Calculated properties

Formula	Functional	Remark	BDE(0 K) [eV]
gas-phase dissociation SnEtCl3 → SnCl3 + C2H5	CCSD(T)//ωB97X-D3(BJ)	not checked against measurements	2.86